Computed values

r2SCAN+rVV10 gives the reaction HfCp(NMe2)3 → Hf(C5H5)(NMe2)2* + NMe2* (HfCp(NMe2)3 = (cyclopentadienyl)tris(dimethylamido)hafnium) at a full inhibitor layer of benzaldehyde (bound by benzaldehyde → C7H5O* + ½ H2; 2.5 per nm²), less one molecule per cell, on clean (0001) facet of Ru (simulation cell cross-section 1.57 nm²) (remark: not checked against measurements) a transition-state energy relative to the separated reactants of 0.75 eV, an E_a from the adsorbed state of 1.95 eV, a change in transition-state energy on inhibition, inhibited minus uninhibited, most favourable site on each surface of 3.24 eV and a reaction energy from the separated reactants to the adsorbed products of 0.21 eV.